At the r2SCAN+rVV10 level, the reaction 1/2 O2(g) → O(surface) on O/H-Ge(111) (one H atop every surface Ge, 7.2 O per nm²) (lateral cell area of 1.25 nm²) (remark: this method missed its lab check on metals) shows a mean differential reaction energy over the range from zero to this coverage of -2.58 eV and an avg. reaction energy, initial coverage 2.4 nm⁻², final coverage as stated of -2.59 eV.

At the rev-vdW-DF2//r2SCAN+rVV10 level, the reaction 1/2 Br2(g) → Br(surface) on Br/Si(111), coverage 10.4 Br nm⁻², adsorbed on the clean 2×2 adatom/rest-atom reconstruction (lateral cell area of 1.53 nm²) (remark: r2SCAN+rVV10 missed its lab check on metals; a rebuilt layer, which a real surface needn't reach) shows a mean differential reaction energy over the range from zero to this coverage of -1.86 eV and an avg. reaction energy, initial coverage 7.8 nm⁻², final coverage as stated of -1.07 eV.